DFT results

K6Sn2SiS9 in Pnma by r2SCAN → ρ_calc 2.62 g/cc, ΔE vs. competing phases 47 meV per atom, cohesive energy (E_coh) 3.49 eV atom⁻¹
PaRu2In in Fm-3m, cubic by r2SCAN+rVV10 → ρ_calc 12.47 g/cc, ΔE vs. competing phases 79 meV per atom, cohesive energy (E_coh) 6.09 eV atom⁻¹, DOS at the Fermi level 0.31 per eV per atom